compound & symmetry & method & remark & total magnetic moment per atom [μ_B/atom] \\
\hline
K2Ru3CuP4 & P-4m2 & r²SCAN & - & 0.00 \\
Mg$_{3}$Hf$_{6}$N$_{8}$ & P$\bar{3}$m1 & r²SCAN & - & 0.00 \\
LiAg$_{3}$O$_{4}$ & P$\bar{4}$3n & r²SCAN & - & 0.00 \\
Bi$_{2}$TeO$_{6}$ & P4$_{2}$/mnm & r²SCAN & - & 0.00 \\
SnGeSi$_{6}$ & R3m & HSE06 & - & 0.00 \\
Gd$_{4}$NiSi$_{3}$O$_{13}$ & P6$_{3}$ & r²SCAN & the magnetic order is undecided & 0.10 \\
Bi$_{2}$O$_{3}$ & Fd$\bar{3}$m & r2SCAN+rVV10 & - & 0.00 \\
weberite-type La$_{3}$NbO$_{7}$ & Pnma & r²SCAN & - & 0.00 \\